With hybrid DFT (HSE06), we obtain for UH4C8O6 [P-1] a calculated minimum direct energy gap of 3.30 eV, a calculated band gap including spin-orbit coupling of 3.14 eV and a calculated smallest same-k valence-to-conduction gap with SOC of 3.22 eV.
Calculations on trigonal Cl6 Cs1 Na1 Th1 [No. 163] with r2SCAN+rVV10 yield an average QTAIM charge of Cs of 0.90 e, an average QTAIM charge of Na of 0.88 e, an average QTAIM charge of Th of 2.63 e and an average QTAIM charge of Cl of -0.74 e.
With DFT (r2SCAN), we obtain for tetragonal As2 Mn1 Pd1 Sr1 [No. 119] (remark: metallic, and in good metals electrons carry most of the heat) a bulk modulus divided by modulus of rigidity of 2.41, a v_l of 3.86 km s⁻¹, a transverse acoustic velocity of 2.00 km s⁻¹, a mean acoustic wave velocity of 2.24 km s⁻¹, a Debye characteristic temperature of 242 K and a minimum lattice thermal conductivity κ_min of 0.58 W/mK.
With r2SCAN+rVV10, we obtain for orthorhombic Fr1 Hg1 Na1 Se2 [No. 67] a volume of 33.2 A^3/atom.
With r2SCAN+rVV10, we obtain for CsSCN [Pnma] an elastic modulus c44 of 3.3 GPa, an elastic modulus c55 of 9.9 GPa and an elastic modulus c66 of 4.1 GPa.
Calculations on monoclinic I1 Sb1 Te1 [No. 12] with r2SCAN+rVV10 yield a bulk modulus B of 20 GPa.
With r2SCAN+rVV10, we obtain for orthorhombic K2 P3 [No. 70] a first-neighbor distance r(P–P) of 2.16 Å and a first-neighbor distance r(K–P) of 3.30 Å.
With hybrid DFT (HSE06), we obtain for triclinic C14H9Cl2N [No. 2] a calculated minimum direct energy gap of 3.40 eV and a calculated band gap including spin-orbit coupling of 3.32 eV.